We ran DFT-LDA on a HfSSe (S-Hf-Se from the bottom) on SnS2 bilayer as its top layer slides from the AbC AbC into the AbC BcA stacking (atomic planes listed from the bottom, A/B/C for anions, layers strained to share one in-plane unit cell) (remark: not checked against measurements) and found that its unit-cell parameter is 3.619 Å, its change in the potential step ΔV = V(vacuum above) − V(vacuum below) is 19.3 mV, its reversible 2D polarisation P⊥ (half the absolute change in perpendicular dipole moment per unit area) is 0.085 pC/m, its interlayer sliding barrier out of the AbC AbC stacking is 28.51 meV per unit cell, its areal energy barrier to sliding, leaving the AbC AbC stacking configuration is 2.514 meV Å⁻² and its sliding barrier out of AbC BcA stacking is 4.40 meV per unit cell.

When a gain peak (mostly the antisymmetric C-H stretch of CH3 bonded to C) in the infrared difference spectrum (after less before, reacting groups only, field normal to the surface, 20 cm-1 line width) of the step N-H* + Si(nPr)(OMe)3 → N-Si(nPr)(OMe)2* + MeOH on β-Si3N4(0001) (NH2: 6.0 nm⁻², NH: 6.0 nm⁻²) (1.5 nm² supercell) is calculated with r2SCAN+rVV10 (remark: such values missed their lab check in r2SCAN+rVV10; the product may have lower forms), the harmonic frequency ω is 3077 1/cm.

We ran LAK on r2SCAN geometries on an O atom (bonded to 3 Ga; 2.34 Å from the defect) at interstitial H (charge -1; as a hydroxyl; nearest metals Ga at 2.4 Å, Zn at 2.4 Å, Ga at 2.5 Å, Ga at 2.5 Å and In at 2.8 Å) in amorphous phase of In-Ga-Zn-O with 1:4:1 cation stoichiometry (remark: such values missed their lab check; a learned potential made the glass; metals trap two of the electrons, and in HSE06 such forms are almost never as stable as charge +1) and found that its ¹⁷O C_Q is 6.00 MHz.

When the AlCl3I* → AlCl3* + I* step on a η2-CuAl(001) slab with Al/Cu termination, Miller indices referred to axes b < c < a is calculated with optB88-vdW//rev-vdW-DF2 (remark: the same calculation in rev-vdW-DF2 missed its lab check), the forward activation barrier from the adsorbed reactant is 0.08 eV.

We ran r2SCAN+rVV10//rev-vdW-DF2 on dissociation of adsorbed BH2OC(CH3)(CHC(CH3)(O)) into adsorbed BHOC(CH3)(CHC(CH3)(O)) and an adsorbed H atom on the (100) surface of Ir (remark: not checked against measurements; a bond is so stretched that an adsorbate may be little more than its pieces; a lower, chelated state may have been missed) and found that its ΔrE for separately adsorbed species is -0.61 eV.

When Pd replacing W at a ⟨100⟩ dislocation of edge character in cubic tungsten (W) (space group Im-3m, #229) (b = ⟨100⟩, ξ ∥ ⟨011⟩, (011) glide plane, defect repeated periodically every 8.9 Å along the line) is calculated with r2SCAN on PBEsol geometries (remark: this method missed its lab check), the dislocation binding energy Eb (Eb > 0 means attraction) is 1.78 eV.

We ran HSE06 on r2SCAN+rVV10 geometries on Sc-substituted polar orthorhombic Hf0.5Zr0.5O2 with Sc on 12.5% of cation sites and 3.12% of the O sites vacant to compensate it ((111) film, εxx = εyy = 0%, single SQS cell (Hf14Zr14Sc4O62), lowest unconstrained switching pathway found, 32 f.u. switched) and found that its calculated band gap (at the transition state) is 5.41 eV.

We ran GGA-PBEsol on B diffusion along the coincidence interface of Rh(111) with TiN(001) (matched at 16:11 surface cells, rotated by 4.3°, TiN strained by 2.4% and -0.8%) (remark: the same calculation in r2SCAN missed its lab check; an idealized interface) and found that its segregation energy referenced to the solute's lowest-energy site in bulk Rh (negative values favor segregation) is -1.23 eV.

When a surface Ti atom (bonded to 8 Si, and to C of the adsorbate; level with the adsorbate-free surface's top heavy atom) beside reacted SiMe3F (split into C3H9Si (on Si and Ti) and F (on Ti)) on bare, unpassivated (001) surface of the C54 polymorph of TiSi2 (surface coverage 0.64 nm⁻²) is calculated with PBEsol ΔSCF on r2SCAN+rVV10 geometries (remark: its lab check passed, but had no case like this; the thin slab distorts; the surface is metastable, as it has a lower form; its calibration, in a metal, may not carry over; other products may be lower), the Ti 2p3/2 binding energy (referenced to the Fermi level, calibrated to one measured line) is 453.88 eV.

When an extra Rh atom in amorphous GeSe (charge +1, mean over cells) is calculated with r2SCAN meta-GGA (remark: a learned potential made the glass), the Bader charge of Rh in the initial state of the migration is -0.17 e, the net spin moment at the start of migration is 0.0 Bohr magnetons, the Rh nearest-neighbor distance before migration is 2.38 Å and the strain energy of the glass in the initial state of migration is 1.25 eV.

We ran r2SCAN meta-GGA on an O atom (bonded to 3 Ga at 1.87 to 1.92 Å) in amorphous Ga-Zn-O with Ga:Zn = 5:1 (defect-free, melt-quenched sample 8) (remark: such values missed their lab check; a learned potential made the glass) and found that its ¹⁷O C_Q is 6.08 MHz and its η (EFG) is 0.23.

We ran HSE06 ΔSCF on r2SCAN geometries on a Zn atom (with a share of the trapped electrons; neighbours O at 1.95, 2.04 and 2.11 Å; nearest metal In at 2.71 Å; 4.38 Å from the defect) at an O vacancy holding one H (charge -1; as H on metal; the missing O was bonded to 2 In and 1 Ga; nearest metals Ga at 2.0 Å, In at 2.4 Å, In at 2.4 Å, Zn at 3.1 Å and Ga at 3.1 Å) in amorphous phase of In-Ga-Zn-O with 2:1:3 cation stoichiometry (remark: not checked against measurements; a learned potential made the glass; it may ionize in a larger cell; metals trap two of the electrons, and in HSE06 such forms are almost never as stable as charge +1; includes a lasting rearrangement of the glass; without the cell's charged background, about 0.2 eV higher per unit of positive charge) and found that its Zn 2p core-level binding energy shift relative to the Zn average in the defect-free film is -0.11 eV.